Simulation summary

orthorhombic Ga₂HgPdLa (F222, no. 22) was studied in DFT (r2SCAN), where its electronic density of states near the Fermi level (within about 0.4 eV) equals 0.567 states/eV per atom and its frequency of the highest optical mode at Γ in the computed cell equals 216.9 1/cm.
Within TASK, Pb2TiF8 (C2/m) (remark: doubtful) is found to have an electron effective mass of 7.85 m0.
tetragonal GaW₂ (I4/mcm, no. 140) was studied in DFT (r2SCAN), where its average volume per atom equals 15.2 Å³ per atom.
Ca3ZnO (Pm-3m) was studied in r2SCAN-L, where its formation energy equals -1.30 eV per atom.
Within PET-MAD-S 1.6+D3(BJ) (machine-learned potential), CsZnAs (C2/m) (at 1 GPa) is found to have an average volume per atom of 30.3 Å³ per atom.
Within r2SCAN0, orthorhombic Zn₂MgSe₂Te (Imm2, no. 44) is found to have a calculated Eg of 3.20 eV.
Within PET-OMAD-S (machine-learned potential), LiMgAs (F-43m) (remark: without LO-TO splitting) is found to have a highest Γ-point phonon frequency of 318 1/cm.
orthorhombic AlB₂P₂As (Imm2, no. 44) was studied in DFT (r2SCAN), where its electron effective mass equals 0.32 m0.
Within PET-OMat-S (machine-learned potential), tetragonal AuHf (P4/nmm, no. 129) (remark: without LO-TO splitting) is found to have a highest Γ-point phonon frequency of 156 1/cm.
Within hybrid DFT (HSE06), orthorhombic Zr₃MgN (Pmmm, no. 47) (-2.4% (100) biaxial strain) is found to have an electronic density of states near the Fermi level (within about 0.2 eV) of 0.351 states/eV per atom, an E_strain of 18.00 meV per atom and a mean in-plane stress σ∥ (positive = tensile) of -6.647 GPa.
trigonal BaSbAs (P3m1, no. 156) was studied in DFT (PBEsol) (remark: doubtful), where its ⟨vF⟩ equals 6.376 10⁵ m/s and its ρ0 × λ (∥ c) equals 202.8 10⁻¹⁶ Ω m².
Sn3Si2 (I41/amd) was studied in HISS, where its elastic stiffness coefficient c44 equals 49.58 GPa, its νH equals 0.236, its Vickers hardness HV from an empirical formula equals 6.302 GPa, its isotropic aggregate VP equals 4.965 km/s, its transverse acoustic velocity vT in polycrystalline form equals 2.919 km/s and its θD from the mean sound velocity equals 317.4 K.